When tetragonal AlCuCoRu (P4mm) (+2.25% shear strain between [001] and [110]) is calculated with rMS-RPBEl, the calculated VBM–CBM gap is 0.00 eV.